| Compound | System | Method | Remark | Result |
|---|---|---|---|---|
| amorphous 2:3:1 indium-gallium-zinc oxide | Ga atom (bonded to 5 O at 1.83 to 1.99 Å), pristine structure from quench run 5 | HSE06 on r2SCAN geometries | such values missed their lab check; a learned potential made the glass | quadrupole coupling C_Q of ⁷¹Ga 24.1 MHz |
| amorphous indium-gallium oxide (1:5 In:Ga) | Ga atom (bonded to 5 O; 2.87 Å from the defect) at interstitial H (charge +1; as a hydroxyl; nearest metals Ga at 2.4 Å, In at 2.6 Å, Ga at 2.7 Å, Ga at 2.9 Å and Ga at 3.0 Å) | LAK on r2SCAN geometries | such values missed their lab check; a learned potential made the glass | quadrupole coupling C_Q of ⁷¹Ga 16.9 MHz |
| amorphous gallium-zinc oxide (1:1 Ga:Zn) | Ga atom (bonded to 5 O at 1.85 to 2.02 Å), pristine structure from quench run 6 | DFT (r2SCAN) | such values missed their lab check; a learned potential made the glass | quadrupole coupling C_Q of ⁷¹Ga -2.2 MHz; field-gradient asymmetry η 0.81 |
| amorphous 1:2:1 indium-gallium-zinc oxide | Ga atom (neighbours O at 1.90, 1.92, 1.99 and 2.01 Å; H at 1.63 Å; nearest metal Ga at 2.84 Å; 1.63 Å from the defect) at interstitial H (charge -1; as H on metal; nearest metals Ga at 1.6 Å, Ga at 1.8 Å, Ga at 2.8 Å, In at 3.0 Å and Ga at 3.2 Å) | LAK on r2SCAN geometries | such values missed their lab check; a learned potential made the glass; usually not the lowest form at this charge | quadrupole coupling C_Q of ⁷¹Ga 14.1 MHz; field-gradient asymmetry η 0.18 |
| amorphous In-Ga-Zn oxide (In:Ga:Zn = 1:3:2) | Ga atom (bonded to 4 O; 3.10 Å from the defect) at interstitial H (charge -1; as a hydroxyl; nearest metals Ga at 2.3 Å, Zn at 2.4 Å, Zn at 2.7 Å, In at 2.8 Å and Ga at 2.8 Å) | LAK on r2SCAN geometries | such values missed their lab check; a learned potential made the glass; metals trap two of the electrons, and in HSE06 such forms are almost never as stable as charge +1; includes a lasting rearrangement of the glass | quadrupole coupling C_Q of ⁷¹Ga 11.5 MHz |
| amorphous 1:4:1 indium-gallium-zinc oxide | Ga atom (bonded to 4 O at 1.80 to 1.84 Å), pristine structure from quench run 4 | HSE06 on r2SCAN geometries | such values missed their lab check; a learned potential made the glass | quadrupole coupling C_Q of ⁷¹Ga 12.7 MHz |
| amorphous indium-gallium oxide (1:2 In:Ga) | Ga atom (bonded to 4 O; 3.01 Å from the defect) at interstitial H (charge -1; as H on metal; nearest metals Ga at 1.5 Å, Ga at 2.5 Å, Ga at 3.0 Å, Ga at 3.1 Å and Ga at 3.3 Å) | HSE06 on r2SCAN geometries | such values missed their lab check; a learned potential made the glass; usually not the lowest form at this charge; the sign means little, as η is near 1 | quadrupole coupling C_Q of ⁷¹Ga 21.2 MHz |
| amorphous In-Ga oxide (In:Ga = 1:1) | Ga atom (bonded to 6 O; 3.42 Å from the defect) at an O vacancy (charge +2; the missing O was bonded to 4 In; nearest metals In at 2.1 Å, In at 2.2 Å, In at 2.2 Å, In at 2.2 Å and Ga at 3.4 Å) | HSE06 on r2SCAN geometries | such values missed their lab check; a learned potential made the glass | quadrupole coupling C_Q of ⁷¹Ga 12.4 MHz |
| amorphous Ga-Zn oxide (Ga:Zn = 5:1) | Ga atom (bonded to 5 O; to 4 O without the defect; 1.83 Å from the defect) at an O vacancy with one H 3.9 Å away (charge +1; as H on metal; the missing O was bonded to 3 Ga; the metals nearest to the vacant site are Ga at 1.8 Å, Ga at 2.1 Å, Ga at 2.4 Å, Ga at 2.9 Å and Ga at 3.2 Å) | DFT (r2SCAN) | such values missed their lab check; a learned potential made the glass | quadrupole coupling C_Q of ⁷¹Ga -11.4 MHz; field-gradient asymmetry η 0.60 |
| amorphous form of Ga2O3 | Ga atom (bonded to 5 O at 1.86 to 2.19 Å), pristine structure from quench run 6 | DFT (r2SCAN) | such values missed their lab check; a learned potential made the glass | quadrupole coupling C_Q of ⁷¹Ga 9.1 MHz; field-gradient asymmetry η 0.76 |
| amorphous 2:1:2 indium-gallium-zinc oxide | Ga atom (bonded to 4 O; 3.15 Å from the defect) at interstitial H (charge -1; as a hydroxyl; nearest metals Zn at 2.4 Å, In at 2.5 Å, Zn at 2.6 Å, Zn at 3.0 Å and In at 3.0 Å) | HSE06 on r2SCAN geometries | such values missed their lab check; a learned potential made the glass; it may ionize in a larger cell; metals trap two of the electrons, and in HSE06 such forms are almost never as stable as charge +1; includes a lasting rearrangement of the glass | quadrupole coupling C_Q of ⁷¹Ga -18.0 MHz |
| amorphous In-Ga-Zn oxide (In:Ga:Zn = 1:1:2) | Ga atom (with a share of the trapped electrons; neighbours O at 1.87, 1.93 and 1.93 Å; nearest metal Zn at 2.58 Å; 1.62 Å from the defect) at an O vacancy (charge 0; the missing O was bonded to 1 Ga and 2 Zn; nearest metals Zn at 1.6 Å, Ga at 1.6 Å, Zn at 2.1 Å, Zn at 3.3 Å and Ga at 3.3 Å) | LAK on r2SCAN geometries | such values missed their lab check; a learned potential made the glass; includes a lasting rearrangement of the glass | quadrupole coupling C_Q of ⁷¹Ga -21.5 MHz; field-gradient asymmetry η 0.22 |